First-principles data

Q: What does rev-vdW-DF2 give for Ta(HI)(NH)I2 adsorbed on N-terminated ε-TaN(10-11) (remark: some starts fell apart, so it may be short-lived)?
A: The shortest bond from adsorbate Ta to surface N is 2.04 Å, the shortest bond from adsorbate Ta to surface Ta is 2.78 Å, the shortest bond from adsorbate I to surface Ta is 2.92 Å, the shortest bond from adsorbate N to surface Ta is 2.15 Å, the longest Ta-I bond length within the adsorbate is 2.97 Å and the I-H bond length within the adsorbate is 1.65 Å.